DFT results

formula  system  functional  remark  ¹⁷⁷Hf HFC principal value Aii (lowest in magnitude) [MHz]  ¹⁷⁷Hf A-tensor eigenvalue of intermediate magnitude [MHz]  largest-magnitude principal value of the ¹⁷⁷Hf hyperfine tensor [MHz]
m-hafnium oxide  substitutional Ti impurity at the Hf site paired with a substitutional Zr impurity at the Hf site, charge -1, spin 1/2, about C1 symmetry, nucleus: Hf with 7 O at 2.04 to 2.29 Å, 3.22 Å from the atom with the most spin  hybrid DFT (HSE06)  hardly checked against measurements for such a metal; the isotropic part lacks core polarization  3.44  3.71  4.12